Calculated properties

RhCu2Al3 (No. 123); PBEsol; formation energy: -0.5 eV atom⁻¹
Sc2ZrCoCu2Al3 (No. 38); PBEsol; mean atomic volume: 16 Å³ per atom